Simulation summary

Formula, Space group, System, Method, Remark, Result
Hf-Mo-Sn compound HfMo2Sn, P21/m, -, PET-OMat-S (machine-learned potential), -, volume 18.9 Å³/atom
copper hafnium antimonide CuHf2Sb3, P-4m2, -, DFT (PBEsol), -, formation energy -0.40 eV/atom
Zr-Fe-Pd compound ZrFe2Pd9, P4/mmm, -, PET-OMat-S (machine-learned potential), without LO-TO splitting, highest zone-center phonon frequency 203 cm-1
Cu2CdSnO4, C2, -, LDA+U, -, largest spin moment on one atom 0.639 μB
ordered CaZr0.5Ti0.5N2, P4mm, -, HSE06 hybrid DFT, -, calculated smallest direct gap 2.145 eV
barium manganese copper silicide Ba4MnCuSi6, Fmm2, -, DFT (PBEsol), not the ground state, bulk modulus 56 GPa
ordered PbSi0.25Ge0.75, Pmm2, -, HSE06 hybrid DFT, -, density of states within about 0.2 eV of the Fermi level 0.364 states/eV per atom
Sr-Cu compound SrCu, P63/mmc, -, PBEsol+SOC, -, calculated band gap 0.00 eV
Mn-Ru compound MnRu, Pm-3m, fixed MnFe cell, r2SCAN meta-GGA, without LO-TO splitting, highest zone-center phonon frequency 295 cm-1
Cr3S4, R-3, -, SevenNet-0 (machine-learned potential), -, elastic constant C44 29.56 GPa; Poisson's ratio (Hill average) 0.229; longitudinal speed of sound in a polycrystal 4.406 km/s; transverse speed of sound in a polycrystal 2.612 km/s; elastic Debye temperature 329.7 K
scandium manganese carbide Sc2MnC2, C2/m, -, PET-OMat-S (machine-learned potential), -, volume 13.2 Å³/atom
Y3MoO6, R-3, +2% biaxial strain in the (10-10) plane, r2SCAN meta-GGA, "doubtful: a missing or small moment may come from starting with too little spin, or none", lattice constant c 9.604 Å; density 5.700 g/cm³; mean distance to the nearest neighbour 2.133 Å; shortest distance from Mo to its first shell of neighbours 1.944 Å; longest distance from Mo to its first shell of neighbours 2.218 Å; strain normal to the (10-10) plane -2.426 %
Ag3AuSb4Te4, P1, Cm order, DFT (PBEsol), -, lattice constant a 4.472 Å; lattice constant b 7.486 Å; lattice constant c 10.37 Å; density 7.938 g/cm³; mean distance to the nearest neighbour 2.789 Å
Ca-Au compound CaAu2, P6/mmm, -, r2SCAN meta-GGA, -, density of states within about 0.2 eV of the Fermi level 0.285 states/eV per atom; shear modulus (Hill average) 16.36 GPa; Young's modulus (Hill average) 45.42 GPa; elastic constant C11 132.3 GPa; elastic constant C12 114.5 GPa; elastic constant C13 37.28 GPa
Ta-Ru compound Ta4Ru5, I4/mmm, -, MS-PBEl, doubtful: it includes the strain energy of another functional's geometry, formation energy -0.27 eV/atom
plutonium disilicide, Cmmm, -, PBEsol+SOC, -, "density of states within about 0.4 eV of the Fermi level 1.426 states/eV per atom; largest spin moment on one atom 4.394 μB; largest orbital moment on one atom, in size 2.192 μB"
I2Br, C2, -, GLLB-SC, -, mean electron effective mass 0.84 m_e
carbon dioxide-III, -, at a pressure of 4 GPa, HSE06+D3, -, mean electron effective mass 0.94 m_e
ordered Si0.5Ge0.5, P3m1, -, DFT-LDA, -, volume 20.6 Å³/atom
Pt-Zn compound PtZn, Pmmn, -, SCAN+rVV10, -, density of states within about 0.2 eV of the Fermi level 0.291 states/eV per atom; mean Fermi velocity 8.541 10⁵ m/s
alpha-BaZrP2O8, C2/m, -, HSE06 hybrid DFT, doubtful, hole mass (harmonic mean over directions) 2.635 m_e
AgBrCaTe, R-3m, -, PET-MAD-S 1.6+D3(BJ) (machine-learned potential), -, volume 28.9 Å³/atom
lithium nickel bromide Li2NiBr5, Cm, -, DFT (PBEsol), -, volume 24.4 Å³/atom
trirutile O6Ta2V, -, -, LAK, not the ground state, net magnetic moment 0.33 μB/atom